First-principles data

HfSSe (P-6m2), neutral S interstitial, 24-atom cell, from the pure elements; SCAN (remark: doubtful: it includes the strain energy of another functional's geometry); E_form 0.38 eV
Nb3CN2 (P-6m2), neutral vacant N site (Va(N)), 24-atom cell, from the pure elements; r2SCAN+D3(BJ); E_form 4.25 eV
rutile iridium dioxide, neutral vacant Ir site (Va(Ir)), 24-atom cell, Ir-rich; SevenNet-l3i5 (machine-learned potential); E_form 3.08 eV
Heusler LiPd2Ga, neutral vacant Pd site (Va(Pd)), 32-atom cell, from the pure elements; PET-OMat-S (machine-learned potential); E_form 1.43 eV
NiSbSe (P213), neutral Ni-on-Se antisite, 24-atom cell, from the pure elements; DFT-PBEsol; E_form 2.07 eV
HfNCl (R-3m), neutral F interstitial, 24-atom cell, from the pure elements; PBE+D3(BJ); E_form 0.10 eV
ordered WS1.5Se0.5 (P-3m1), neutral Se on the S site (Se(S)) (site 2 of 3), 36-atom cell, from the pure elements; r2SCAN+D3(BJ); E_form 0.54 eV
molybdenum mononitride (MoN) (P6_3/mmc), neutral native N interstitial (N(i)), 32-atom cell, N-rich; DFT (LDA) (remark: doubtful: it includes the strain energy of another functional's geometry); E_form 2.31 eV
BaZnAsF (P4/nmm), neutral vacant Zn site (Va(Zn)), 32-atom cell, from the pure elements; DFT-PBE (remark: doubtful); E_form 1.64 eV
Zr2TiN3 (P2/m), neutral C at an interstitial site (C(i)), 24-atom cell, from the pure elements; DFT-r2SCAN; E_form 3.42 eV
cubic STO (Pm-3m), neutral Li at an interstitial site (Li(i)), 40-atom cell, from the pure elements; DFT-PBEsol (remark: doubtful); E_form 0.77 eV
Mg2SnGeO6 (R3), neutral Sn-on-Mg antisite (site 2 of 2), 40-atom cell, from the pure elements; revTPSS (remark: doubtful: it includes the strain energy of another functional's geometry); E_form 5.89 eV
HfSnSiGeO8 (I-4m2), neutral O vacancy (2-fold site), 24-atom cell, from the pure elements; DFT-PBE (remark: doubtful: it includes the strain energy of another functional's geometry); E_form 5.27 eV
ordered Ge0.2Si0.8 (C2), neutral O at an interstitial site (O(i)), 30-atom cell, Ge-rich; DFT-PBEsol; E_form -2.68 eV
B20 AuBe, neutral vacant Be site (Va(Be)), 32-atom cell, Be-rich; DFT-PBEsol; E_form 0.94 eV
NaLiTa2O6 (R3), neutral Ta-on-Li antisite, 40-atom cell, from the pure elements; SevenNet-l3i5 (machine-learned potential); E_form 3.75 eV
Cu2WP2Cl2, neutral vacant Cl site (Va(Cl)) in a sheet, 28-atom cell, from the pure elements; DFT-r2SCAN; E_form 3.03 eV
TaVC2 (P4/mmm), neutral vacant Ta site (Va(Ta)), 32-atom cell, from the pure elements; DFT-r2SCAN; E_form 4.91 eV
KLaTi2O6 (P4/mmm), neutral vacant La site (Va(La)), 40-atom cell, from the pure elements; DFT (LDA); E_form 13.35 eV
Ge2SnSiO8 (Immm), neutral O vacancy (next to 2 Ge and 1 Sn), 36-atom cell, from the pure elements; DFT-PBEsol; E_form 3.82 eV
Cs2PdHgI6 (I4/mmm), neutral Hg on the Pd site (Hg(Pd)), 40-atom cell, from the pure elements; DFT-PBE; E_form 0.27 eV
YScInN3 (P3m1), neutral vacant Y site (Va(Y)), 24-atom cell, from the pure elements; AM05 (remark: doubtful: it includes the strain energy of another functional's geometry); E_form 8.52 eV
B2NP (Cm), neutral native N interstitial (N(i)), 36-atom cell, from the pure elements; PET-OMat-S (machine-learned potential); E_form 1.86 eV
ordered AlP0.5As0.5 (R3m), neutral vacant Al site (Va(Al)) (next to 3 As and 1 P), under +1% of biaxial strain in the (0001) plane ({111} on the underlying cubic axes), 64-atom cell, from the pure elements; DFT-PBEsol; E_form 4.31 eV
In2SiS (R3m), neutral In-on-Si antisite, 28-atom cell, from the pure elements; PET-MAD-S 1.6 (machine-learned potential); E_form 0.64 eV
SiGe (Cm), neutral Si vacancy (next to 2 Ge and 2 Si), 36-atom cell, Si-rich; PET-OMat-S (machine-learned potential); E_form 2.97 eV
Ga2AlAs3 (P3m1), neutral Al on the Ga site (Al(Ga)) (site 2 of 4), 36-atom cell, from the pure elements; DFT-PBE (remark: doubtful); E_form -0.28 eV
PbMgSeTe (R3m), neutral Te on the Mg site (Te(Mg)), 28-atom cell, from the pure elements; DFT-PBEsol; E_form 2.99 eV
Cs2SnBrClI4 (I4mm), neutral Cl interstitial, 36-atom cell, from the pure elements; MACE-MPA-0 (machine-learned potential); E_form 0.11 eV
WMoS2Se2 (P-6m2), neutral Mo on the S site (Mo(S)), 24-atom cell, from the pure elements; DFT-PBE (remark: doubtful: it includes the strain energy of another functional's geometry); E_form 5.17 eV
CoNiSi4 (Pmmn), neutral Si-on-Co antisite, 24-atom cell, from the pure elements; MACE-MPA-0 (machine-learned potential); E_form 3.39 eV
InAlN2 (I-42d), neutral Cu interstitial, 32-atom cell, from the pure elements; DFT-PBEsol; E_form 3.81 eV